second transition state in the aqueous cleavage of the Si-B bond of SiH2(OH)-BH3⁻ (a cluster model of boron-doped silicon) by F⁻ with NH4⁺, 3 further explicit waters, etchant at 1 mol/L, its parts already together, direct path with no adduct; at this point: 2 H transfers; ωB97M-V/SMD//B3LYP-D4; Si-B Wiberg bond order (bond to the leaving group) 0.30; intrinsic atomic orbital charge on the central Si 1.25 e; intrinsic atomic orbital charge on the leaving B -0.35 e
second transition state in the aqueous cleavage of the Si-B bond of SiH2(OH)-BH3⁻ (a cluster model of boron-doped silicon) by NH2O⁻, 3 further explicit waters, etchant at 1 mol/L, direct path with no adduct; at this point: Si-O forms and Si-B breaks; ωB97M-V/SMD//B3LYP-D4 (remark: continuum solvation is poor at so high a charge); Si-B Wiberg bond order (bond to the leaving group) 0.22; intrinsic atomic orbital charge on the central Si 1.23 e; intrinsic atomic orbital charge on the leaving B -0.34 e; Si-O Wiberg bond order (forming bond) 0.05